{"compound": "α-cristobalite SiO2(101) surface with a single-silanol density of 4.9 nm⁻²", "system": "reaction O-SbCl2* + H2O + H2O → O-SbCl(OH)* + HCl + H2O (co-reactant's ligand exchange; following O-H* + SbCl3 → O-SbCl2* + HCl; the grafted Sb is bonded to one O of the surface), 1.63 nm² simulation cell", "method": "RPBE//r2SCAN+rVV10", "remark": "not checked against measurements", "E_ads of both co-adsorbed molecules before reaction (negative if bound) [eV]": -0.65, "E(separated products) − E(separated reactants) [eV]": 0.52, "reaction energy for the lowest-energy site found, between separated reactants and separated products [eV]": 0.34, "E(adsorbed products) − E(separated reactants), before desorption [eV]": -0.09, "energy change on desorption of both gaseous reaction products [eV]": 0.61}